Compound; Space group; System; Functional; Remark; Substitution energy [eV]
barium magnesium yttrium selenide (Ba₃MgY₃Se₈); #166; substitutional phosphorus impurity at the selenium site (6-fold site), sublattice concentration 1/16; DFT-r2SCAN; -; 0.8
Ga₇P₂As₂Sb₃; #8; substitutional selenium impurity at the antimony site (site 1 of 3), sublattice concentration 1/9; DFT-r2SCAN; doubtful; -0.4
ditantalum silicide; #140; substitutional lead impurity at the tantalum site, sublattice concentration 1/16; DFT-PBEsol; -; 3.6
hafnium niobium vanadium carbide (Hf₂Nb₂VC₅); #166; substitutional tantalum impurity at the niobium site, sublattice concentration 1/8; DFT-HSE06; doubtful: it includes the strain energy of another functional's geometry; -0.4
intermetallic MgSc₂Ru₄Al; #123; substitutional silicon impurity at the aluminum site, sublattice concentration 1/4; DFT-r2SCAN; -; -0.4
hafnium zirconium iridium nitride (Hf₂ZrIrN); #63; substitutional lead impurity at the iridium site, sublattice concentration 1/6; DFT-HSE06; -; 3.0
Pb₇SSe₂Te₄; #1; substitutional chlorine impurity at the tellurium site (site 4 of 4), sublattice concentration 1/8; DFT (LDA); -; -0.8
intermetallic PtPd₂Al; #69; substitutional lead impurity at the aluminum site, sublattice concentration 1/8; DFT-HSE06; -; 2.1
Nb₄AlC₂P; #187; substitutional germanium impurity at the aluminum site, sublattice concentration 1/4; r2SCAN+D3(BJ)-ATM; -; 0.0
intermetallic ZrNi₄Ga; #216; substitutional cadmium impurity at the gallium site, sublattice concentration 1/4; DFT-r2SCAN; -; 0.4
intermetallic Rh₂NiGa₃; #123; substitutional tin impurity at the gallium site (14-fold site), sublattice concentration 1/12; DFT-HSE06; doubtful: it includes the strain energy of another functional's geometry; 1.0
intermetallic Ag₁₃In₃; #38; substitutional silicon impurity at the indium site (next to 11 Ag and 1 In), sublattice concentration 1/6; DFT-HSE06; -; 1.2
pyrite-type plumbic oxide; #205; substitutional antimony impurity at the lead site, sublattice concentration 1/8; DFT (LDA); doubtful: the pseudopotential, basis or grid may have caused an error; -1.4
MgZr2In; P4/mmm; Pb substituting for Mg, 1 in 8; DFT-PBEsol; -; -0.3
titanium molybdenum selenide (TiMo₃Se₈); #25; substitutional antimony impurity at the selenium site (site 3 of 4), sublattice concentration 1/16; r2SCAN+rVV10; -; 2.0
chalcopyrite CdSiAs2; I-42d; Sr substituting for Cd, 1 in 8; DFT-PBEsol; -; -0.6
trigermanium tetranitride; #141; substitutional ruthenium impurity at the germanium site (6-fold site), sublattice concentration 1/12; r2SCAN-L; doubtful: it includes the strain energy of another functional's geometry; 1.2
Ba₄SiCl₄; #12; substitutional potassium impurity at the barium site (next to 4 Cl and 2 Si), sublattice concentration 1/12; DFT-PBEsol; doubtful; 0.9
barium metavanadate; #12; substitutional phosphorus impurity at the oxygen site (site 2 of 3), sublattice concentration 1/36; DFT-PBEsol; -; 5.6
intermetallic Ir₂Pt; #139; substitutional nickel impurity at the platinum site, sublattice concentration 1/9; DFT-r2SCAN; -; -0.1
chromium tin oxide (CrSnO₂); #194; substitutional lead impurity at the tin site, sublattice concentration 1/8; rev-vdW-DF2; doubtful: it includes the strain energy of another functional's geometry; 0.4
cadmium mercury zinc sulfide (CdHg₂ZnS₄); #121; substitutional boron impurity at the zinc site, sublattice concentration 1/4; DFT-HSE06; doubtful: it includes the strain energy of another functional's geometry; 2.8
intermetallic ZrTa₃Ga₂; #42; substitutional hafnium impurity at the tantalum site (next to 4 Ga, 8 Ta and 3 Zr), sublattice concentration 1/18; DFT-PBEsol; -; -0.5
Ca5GaGe2; I4/mcm; Sn substituting for Ga, 1 in 4; r2SCAN+SOC; doubtful: it includes the strain energy of another functional's geometry; -1.3